DFT results

rhombohedral InGa2AlO6 in R3, rhombohedral, Zn_In defect, 1/4 substitution / DFT (PBE) / lattice constant a 5.112 Å / lattice constant c 13.78 Å / mean distance from the doped site to its 6 nearest neighbours 2.163 Å / change in volume per atom -1.083 %
tetragonal TaNbC2 in P4/mmm, tetragonal / DFT-LDA / lattice constant a 3.123 Å / lattice constant c 4.400 Å / density 11.52 g/cm³ / mean distance to the nearest neighbour 2.200 Å / shortest distance between two atoms 2.200 Å